crystal & case & method & remark & result \\
\hline
a-InGaZnO (In:Ga:Zn = 1:2:1) & O atom (neighbours Ga at 1.82 Å (which has 4 O), Ga at 1.86 Å (4 O), In at 2.18 Å (5 O)), pristine, quenched model 5, 1 eV broadening, energies calibrated against the measured ZnO peak & r2SCAN with half a core hole & such values missed their lab check; a learned potential made the glass & onset of the O K-edge absorption (where the cross-section reaches 0.25 Mb) 532.80 eV; centroid of the O K-edge absorption (over 528 to 548 eV) 538.89 eV; peak energy of the O K-edge absorption (1st of 2 peaks) 536.2 eV; peak energy of the O K-edge absorption (2nd of 2 peaks) 541.5 eV \\
non-crystalline In-Ga oxide of metal composition In:Ga = 3:1 & mean spectrum of 64 random O atoms, defects: none, broadening: 1 eV, energy calibration: ZnO peak (expt.) & LAK with a full core hole on r2SCAN geometries & such values missed their lab check; a learned potential made the glass & onset of the O K-edge absorption (where the cross-section reaches 0.25 Mb) 531.74 eV; centroid of the O K-edge absorption (over 528 to 548 eV) 538.37 eV; peak energy of the O K-edge absorption (1st of 2 peaks) 533.8 eV; peak energy of the O K-edge absorption (2nd of 2 peaks) 538.0 eV \\
non-crystalline In-Ga oxide of metal composition In:Ga = 2:1 & O atom (of a hydroxyl; neighbours Ga at 1.92 Å (which has 4 O), Ga at 2.17 Å (5 O), In at 2.37 Å (6 O); H at 0.994 Å; 0.99 Å from the defect) at interstitial H (charge +1; as a hydroxyl; nearest metals Ga at 2.2 Å, Ga at 2.5 Å, In at 2.7 Å, In at 2.8 Å and Ga at 2.8 Å), 1 eV line broadening, absolute energy scale set by the measured peak of ZnO & r2SCAN with half a core hole & such values missed their lab check; a learned potential made the glass & onset of the O K-edge absorption (where the cross-section reaches 0.25 Mb) 534.08 eV; centroid of the O K-edge absorption (over 528 to 548 eV) 540.25 eV; peak energy of the O K-edge absorption (the only peak) 539.9 eV \\
amorphous In-Zn oxide (In:Zn = 1:2) & O atom (of a hydroxyl; neighbours In at 2.17 Å (which has 5 O), In at 2.33 Å (6 O), In at 2.34 Å (5 O); H at 0.970 Å; 0.97 Å from the defect) at interstitial H (charge +1; as a hydroxyl; nearest metals In at 2.5 Å, In at 2.5 Å, In at 2.6 Å, In at 2.7 Å and In at 3.5 Å), 1 eV broadening, energy scale calibrated to ZnO's measured peak & r2SCAN with a full core hole & such values missed their lab check; a learned potential made the glass; includes a lasting rearrangement of the glass & onset of the O K-edge absorption (where the cross-section reaches 0.25 Mb) 533.19 eV; centroid of the O K-edge absorption (over 528 to 548 eV) 539.11 eV; peak energy of the O K-edge absorption (1st of 2 peaks) 535.6 eV; peak energy of the O K-edge absorption (2nd of 2 peaks) 540.4 eV \\
low-density a-InGaZnO4 (ρ = 4.75 g/cm³) & O atom (neighbours Ga at 1.82 Å (which has 4 O), In at 2.11 Å (5 O), In at 2.11 Å (5 O)), pristine, quenched model 5, 1 eV broadening, energies calibrated against the measured ZnO peak & r2SCAN with half a core hole & such values missed their lab check; a learned potential made the glass & onset of the O K-edge absorption (where the cross-section reaches 0.25 Mb) 532.04 eV; centroid of the O K-edge absorption (over 528 to 548 eV) 538.85 eV; peak energy of the O K-edge absorption (1st of 4 peaks) 534.2 eV; peak energy of the O K-edge absorption (2nd of 4 peaks) 536.6 eV; peak energy of the O K-edge absorption (3rd of 4 peaks) 538.4 eV; peak energy of the O K-edge absorption (4th of 4 peaks) 546.4 eV \\
a-InGaZnO (In:Ga:Zn = 1:1:4) & hydroxyl's O at interstitial H (charge +1) & r2SCAN with a full core hole & such values missed their lab check; a learned potential made the glass; most sites include a lasting rearrangement of the glass & onset of the O K-edge absorption (where the cross-section reaches 0.25 Mb, with 1 eV broadening, calibrated to ZnO's measured peak, mean over the 5 sites where it's bonded to 3 Zn) 533.64 eV; centroid of the O K-edge absorption (over 528 to 548 eV, with 1 eV broadening, calibrated to ZnO's measured peak, mean over 23 sites) 539.50 eV; centroid of the O K-edge absorption (over 528 to 548 eV, with 1 eV broadening, calibrated to ZnO's measured peak, lowest of 23 sites) 539.11 eV; centroid of the O K-edge absorption (over 528 to 548 eV, with 1 eV broadening, calibrated to ZnO's measured peak, highest of 23 sites) 539.88 eV; scatter (1σ) of the centroid of the O K-edge absorption (over 23 sites) 0.21 eV; centroid of the O K-edge absorption (over 528 to 548 eV, with 1 eV broadening, calibrated to ZnO's measured peak, mean over the 4 sites where it's bonded to 1 Ga and 2 Zn) 539.58 eV \\
non-crystalline In-Zn oxide of metal composition In:Zn = 1:1 & O atom (neighbours Zn at 1.99 Å (which has 4 O), In at 2.10 Å (6 O), In at 2.23 Å (6 O), In at 2.28 Å (5 O)), pristine, quenched model 5, 1 eV broadening, energies calibrated against the measured ZnO peak & r2SCAN with half a core hole & such values missed their lab check; a learned potential made the glass & onset of the O K-edge absorption (where the cross-section reaches 0.25 Mb) 531.68 eV; centroid of the O K-edge absorption (over 528 to 548 eV) 538.33 eV; peak energy of the O K-edge absorption (1st of 2 peaks) 533.9 eV; peak energy of the O K-edge absorption (2nd of 2 peaks) 537.3 eV \\
a-InGaZnO (In:Ga:Zn = 4:1:1) & O atom (neighbours Ga at 2.01 Å (which has 6 O), In at 2.14 Å (5 O), In at 2.19 Å (6 O)), no defects, quench no. 5, restructured to lower energy, spectral broadening 1 eV, energy calibration based on the experimental peak position of ZnO & r2SCAN with a full core hole & such values missed their lab check; a learned potential made the glass & onset of the O K-edge absorption (where the cross-section reaches 0.25 Mb) 530.91 eV; centroid of the O K-edge absorption (over 528 to 548 eV) 538.21 eV; peak energy of the O K-edge absorption (1st of 5 peaks) 532.7 eV; peak energy of the O K-edge absorption (2nd of 5 peaks) 534.4 eV; peak energy of the O K-edge absorption (3rd of 5 peaks) 536.3 eV; peak energy of the O K-edge absorption (4th of 5 peaks) 539.7 eV \\
a-InGaZnO (In:Ga:Zn = 1:3:6) & hydroxyl's O at interstitial H (charge +1) & r2SCAN with half a core hole & such values missed their lab check; a learned potential made the glass; some sites aren't minima in HSE06; some sites include a lasting rearrangement of the glass & onset of the O K-edge absorption (where the cross-section reaches 0.25 Mb, with 1 eV broadening, calibrated to ZnO's measured peak, mean over 31 sites) 533.79 eV; onset of the O K-edge absorption (where the cross-section reaches 0.25 Mb, with 1 eV broadening, calibrated to ZnO's measured peak, lowest of 31 sites) 532.60 eV; onset of the O K-edge absorption (where the cross-section reaches 0.25 Mb, with 1 eV broadening, calibrated to ZnO's measured peak, highest of 31 sites) 534.62 eV; scatter (1σ) of the onset of the O K-edge absorption (over 31 sites) 0.48 eV; onset of the O K-edge absorption (where the cross-section reaches 0.25 Mb, with 1 eV broadening, calibrated to ZnO's measured peak, mean over the 7 sites where it's bonded to 1 Ga and 1 Zn) 533.91 eV; onset of the O K-edge absorption (where the cross-section reaches 0.25 Mb, with 1 eV broadening, calibrated to ZnO's measured peak, mean over the 3 sites where it's bonded to 1 Ga and 2 Zn) 534.34 eV \\
non-crystalline Ga-Zn oxide of metal composition Ga:Zn = 1:5 & O atom (neighbours Zn at 1.94 Å (which has 4 O), Zn at 2.01 Å (4 O), Zn at 2.02 Å (4 O), Zn at 2.03 Å (4 O)), pristine, quenched model 4, 1 eV broadening, energies calibrated against the measured ZnO peak & r2SCAN with half a core hole & such values missed their lab check; a learned potential made the glass & onset of the O K-edge absorption (where the cross-section reaches 0.25 Mb) 531.67 eV; centroid of the O K-edge absorption (over 528 to 548 eV) 539.01 eV; peak energy of the O K-edge absorption (1st of 2 peaks) 534.8 eV; peak energy of the O K-edge absorption (2nd of 2 peaks) 542.2 eV \\
amorphous In-Ga-Zn oxide (In:Ga:Zn = 2:3:1) & mean spectrum of 8 random O atoms, defect-free, quenched sample 6, 1 eV broadening, energy scale calibrated to ZnO's measured peak & LAK with a full core hole on r2SCAN geometries & such values missed their lab check; a learned potential made the glass & onset of the O K-edge absorption (where the cross-section reaches 0.25 Mb) 532.18 eV; centroid of the O K-edge absorption (over 528 to 548 eV) 538.47 eV; peak energy of the O K-edge absorption (the only peak) 534.9 eV \\
amorphous In-Ga-Zn oxide (In:Ga:Zn = 1:4:1) & O atom (neighbours Ga at 1.81 Å (which has 4 O), Ga at 1.90 Å (3 O), Ga at 2.04 Å (5 O); 2.89 Å from the defect) at an O vacancy (charge 0; the missing O was bonded to 1 In and 2 Ga; nearest metals Ga at 1.3 Å, Ga at 1.6 Å, In at 2.2 Å, In at 3.4 Å and Ga at 3.4 Å), 1 eV broadening, energy scale calibrated to ZnO's measured peak & LAK with a full core hole on r2SCAN geometries & such values missed their lab check; a learned potential made the glass & onset of the O K-edge absorption (where the cross-section reaches 0.25 Mb) 532.18 eV; centroid of the O K-edge absorption (over 528 to 548 eV) 538.65 eV; peak energy of the O K-edge absorption (1st of 2 peaks) 534.4 eV; peak energy of the O K-edge absorption (2nd of 2 peaks) 537.3 eV \\
a-InGaZnO (In:Ga:Zn = 3:2:1) & O atom (of a hydroxyl; neighbours Ga at 1.87 Å (which has 4 O), In at 2.07 Å (6 O); H at 1.019 Å; 1.02 Å from the defect) at interstitial H (charge +1; as a hydroxyl; nearest metals Ga at 2.4 Å, In at 2.6 Å, In at 2.9 Å, In at 2.9 Å and In at 3.1 Å), 1 eV line broadening, absolute energy scale set by the measured peak of ZnO & r2SCAN with a full core hole & such values missed their lab check; a learned potential made the glass; includes a lasting rearrangement of the glass & onset of the O K-edge absorption (where the cross-section reaches 0.25 Mb) 533.31 eV; centroid of the O K-edge absorption (over 528 to 548 eV) 539.73 eV; peak energy of the O K-edge absorption (1st of 2 peaks) 535.9 eV; peak energy of the O K-edge absorption (2nd of 2 peaks) 539.4 eV \\
amorphous In-Ga oxide (In:Ga = 1:1) & O atom (neighbours Ga at 1.89 Å (which has 5 O), Ga at 2.00 Å (5 O), In at 2.18 Å (7 O), In at 2.29 Å (6 O)), defect-free, quenched sample 8, 1 eV broadening, energy scale calibrated to ZnO's measured peak & LAK with a full core hole on r2SCAN geometries & such values missed their lab check; a learned potential made the glass & onset of the O K-edge absorption (where the cross-section reaches 0.25 Mb) 532.35 eV; centroid of the O K-edge absorption (over 528 to 548 eV) 539.05 eV; peak energy of the O K-edge absorption (1st of 3 peaks) 534.3 eV; peak energy of the O K-edge absorption (2nd of 3 peaks) 539.2 eV; peak energy of the O K-edge absorption (3rd of 3 peaks) 543.6 eV \\
non-crystalline Ga-Zn oxide of metal composition Ga:Zn = 1:2 & O atom (neighbours Ga at 1.88 Å (which has 4 O), Zn at 1.95 Å (4 O), Zn at 1.99 Å (4 O)), pristine, quenched model 2, 1 eV broadening, energies calibrated against the measured ZnO peak & LAK with a full core hole on r2SCAN geometries & such values missed their lab check; a learned potential made the glass & onset of the O K-edge absorption (where the cross-section reaches 0.25 Mb) 531.93 eV; centroid of the O K-edge absorption (over 528 to 548 eV) 538.48 eV; peak energy of the O K-edge absorption (1st of 3 peaks) 534.0 eV; peak energy of the O K-edge absorption (2nd of 3 peaks) 536.3 eV; peak energy of the O K-edge absorption (3rd of 3 peaks) 546.2 eV \\
a-InGaZnO (In:Ga:Zn = 5:1:3) & O atom (neighbours Zn at 2.08 Å (which has 4 O), In at 2.17 Å (6 O), In at 2.18 Å (6 O), In at 2.29 Å (5 O)), pristine, quenched model 5, 1 eV broadening, energies calibrated against the measured ZnO peak & r2SCAN with a full core hole & such values missed their lab check; a learned potential made the glass & onset of the O K-edge absorption (where the cross-section reaches 0.25 Mb) 531.39 eV; centroid of the O K-edge absorption (over 528 to 548 eV) 538.23 eV; peak energy of the O K-edge absorption (1st of 4 peaks) 532.9 eV; peak energy of the O K-edge absorption (2nd of 4 peaks) 537.8 eV; peak energy of the O K-edge absorption (3rd of 4 peaks) 541.1 eV; peak energy of the O K-edge absorption (4th of 4 peaks) 544.9 eV \\